DFT results

GGA-PBEsol run on CdZn4S5 in R3m, (11-20) surface, 7.7 Å film finished: surface energy = 0.4 J/m²
GGA-PBEsol run on ordered AlP0.5As0.5 in R3m finished: lattice constant a = 3.943 Å, lattice constant c = 38.61 Å
GGA-PBE run on Nb2AsP in Imm2, (100) surface, 6.7 Å film finished: calculated band gap = 0.0 eV
LDA run on PdTeSe in P3m1, neutral Pd-on-Se antisite, 27-atom cell finished: density of states within about 0.4 eV of the Fermi level = 0.406 states/eV per atom
r²SCAN run on TaTiCN (11-20) surface in R3m, film 6.1 angstroms in thickness (remark: doubtful: it includes the strain energy of another functional's geometry) finished: surface energy = 3.2 J/m²
optB88-vdW run on RhPb2 in I4/mcm, (101) surface, 4.4 Å film finished: work function = 4.2 eV
RPBE run on ZnZrHf, (110)-oriented slab, about 9 Å thick, with silver in place of the outermost zinc finished: density of states within about 0.2 eV of the Fermi level = 1.078 states/eV per atom
GGA-PBEsol run on Bi7Si in Pm-3m finished: volume = 32 Å³ per atom
r²SCAN+D3(BJ) run on ordered W0.5Mo0.5STe in Cm, nanosheet, 2 ML finished: mean distance to the nearest neighbour = 2.503 Å, height between the outermost atoms = 10.61 Å, mean spacing of the layers = 6.928 Å
GGA-PBE run on MoTaSe4, As_{Se} center (next to 1 Mo and 2 Ta) in a sheet, 1 out of 24 finished: density of states within about 0.4 eV of the Fermi level = 0.516 states/eV per atom
GGA-PBE run on barite-type BaSeO4 (100) surface, film 4.6 angstroms in thickness finished: surface energy = 0.3 J/m²
r²SCAN run on Al2NP (11-20) surface in P3m1, film 8.6 angstroms in thickness finished: ionization potential = 5.2 eV
GGA-PBEsol run on ZnCs4Cl6 in Im-3m finished: calculated widest gap near the Fermi level = 3.905 eV, calculated gap between filled and empty levels = 3.905 eV
PBE+D3(BJ) run on As4P3Br3 in Cm, nanosheet, 2 ML (remark: doubtful) finished: ionization potential = 5.2 eV
GGA-PBEsol run on GeSi2 (11-20) surface in P3m1, film thickness: 7.8 Å, termination: H finished: distance between the film's outermost nuclei other than H = 5.858 Å, shortest distance between two atoms other than H = 2.342 Å
r²SCAN run on Sn8AuNi (010) surface in C222, film 17.5 angstroms in thickness finished: surface energy = 0.4 J/m²
r²SCAN run on Na2Cu2TeO6 in C2/m finished: calculated widest gap near the Fermi level = 1.605 eV, calculated gap between filled and empty levels = 1.605 eV
GGA-PBEsol run on WC-type TaC finished: lattice constant a = 3.022 Å, lattice constant c = 2.860 Å, density = 14.17 g/cm³, mean distance to the nearest neighbour = 2.256 Å, mean distance from C to its 6 nearest neighbours = 2.256 Å [measured: TaC (cubic, Fm-3m): density = 14.65 g/cm³ (single crystal, 298 K)]
GGA-PBEsol run on Fe3Co in Cmmm, (010) surface, 4.0 Å film finished: spin polarisation near the Fermi level = -50.22 %, largest spin moment on one atom = 2.648 μB
rSCAN run on Zn2Al5 in C2/m, (100) surface, 9.4 Å film finished: calculated band gap = 0.0 eV
HSE03 run on ScLiO2 in I41/amd finished: calculated widest gap near the Fermi level = 5.471 eV, calculated gap between filled and empty levels = 5.471 eV
GGA-PBEsol run on orthorhombic InS (001) surface in Pnnm, film 7.9 angstroms in thickness finished: mean distance to the nearest neighbour = 2.530 Å, distance between the film's outermost nuclei = 8.810 Å, shortest distance between two atoms = 2.527 Å
SevenNet-0 (machine-learned potential) run on zinc-blende CdSe in F-43m finished: energy of formation = -0.6 eV per atom [measured: CdSe (hexagonal, P63mc): formation enthalpy = -136 kJ/mol]
GGA-PBE run on Cr2TaNbO8 in C222 finished: energy of formation = -2.4 eV per atom
GGA-PBEsol run on Ti2CN (010) surface in C2/m, film 7.5 angstroms in thickness finished: surface energy = 3.5 J/m²
PW91 run on rutile SnO2 (remark: doubtful: it includes the strain energy of another functional's geometry) finished: energy of formation = -1.7 eV per atom [measured: formation enthalpy = -579 kJ/mol (298 K)]
GGA-PBEsol run on Al5GaAs6 in Cm, V_{As}^0 center (site 4 of 6), vs. pure elements, 36 atoms/cell (remark: doubtful: it includes the strain energy of another functional's geometry) finished: defect formation energy = 3.4 eV
GGA-PBE run on fcc Ir in Fm-3m, Ru_{Ir} center, 1 out of 27 finished: lattice constant a = 3.869 Å, mean distance from the doped site to its 12 nearest neighbours = 2.721 Å, change in volume per atom = -0.228 %
HSE06@PBE run on zinc-blende AlN finished: calculated band gap = 4.6 eV [measured: band gap = 5.4 eV (zincblende, 298 K)]
GGA-PBEsol run on TiZr2C3 (001) surface in Immm, film 9.7 angstroms in thickness finished: work function = 3.1 eV
PET-MAD-S 1.6 (machine-learned potential) run on V2TaB6 in R-3m finished: transverse speed of sound in a polycrystal = 5.409 km/s, elastic Debye temperature = 875.2 K
PBE+D3(BJ) run on 4H-SnSe2 in P63mc, nanosheet, 5 ML finished: cleavage energy = 0.4 J/m²